DFT results

PW91 run on zinc selenide finished: hole mass (harmonic mean over directions) = 0.218 m_e; vs experimental value: hole mass = 0.6 m_e (zincblende)
DFT-PBEsol run on ordered Sc0.5Ga0.5N [No. 166] finished: hole mass (harmonic mean over directions) = 0.638 m_e